Calculated properties

formula  symmetry  method  formation energy from the elements [eV/atom]
ordered Ge$_{0.5}$Si$_{2.5}$N$_{4}$  Cc, no. 9  r2SCAN  -1.08